DFT results

At the DD-PBE0 on HSE06 geometries level, a pair made of substitutional tantalum on the hafnium site and substitutional zirconium on the hafnium site in monoclinic hafnium dioxide (charge 0, spin 1/2, about C1 symmetry, nucleus: Ta with 7 O at 2.01 to 2.23 Å, part of the defect and with the most spin) (remark: transition-metal guests' couplings missed their lab check; much of the isotropic part may be the PAW potential's error; the PAW potential made test molecules' isotropic parts too large; the orbital term is left out, and may be large; the isotropic part lacks core polarization) shows an isotropic ¹⁸¹Ta hyperfine coupling a of -535 MHz.